TaHfC2 [P4/mmm]; DFT-PBEsol; incompressibility 297 GPa
Li2AgAl [F-43m]; DFT-PBEsol; incompressibility 56 GPa
cubic Ca3AsCl3 [Pm-3m]; PET-MAD-S 1.6 (machine-learned potential); incompressibility 39 GPa
BaPb3Se4 [Pm-3m]; PET-OMAD-S (machine-learned potential); incompressibility 46 GPa
antiperovskite Ca3NBi; DFT-PBEsol; incompressibility 59 GPa
CsCl-type PdMg [Pm-3m]; DFT (LDA); incompressibility 115 GPa
tetragonal HfSiC2 [P-4m2], (001)-plane biaxial strain: +1.5%; DFT-PBEsol; incompressibility 165 GPa
WC-type TaC [P-6m2]; PET-OMAD-S (machine-learned potential); incompressibility 271 GPa [measured: TaC (Fm-3m): bulk modulus 330 GPa]